Crystal; Symmetry; Case; Theory; Result
monoclinic Co₂Pt₄Ni₃; C2/m; -; DFT (PBEsol); "crystal density 15.69 g cm⁻³; mean nearest-neighbour (NN) spacing 2.554 Å; cell parameter a 8.177 Å; b-axis lattice constant 3.721 Å; lattice parameter c 7.819 Å; ∠(a, c) of the conventional cell 107.1 °"
trigonal In₅Ga₃Se₅S₃; P3m1; substitutional Sb on the S site (site 1 of 3), 1-in-9 replacement; r²SCAN+D3(BJ)-ATM; "M_tot per cell 1 Bohr magnetons; maximum site-projected spin moment 0.238 Bohr magnetons"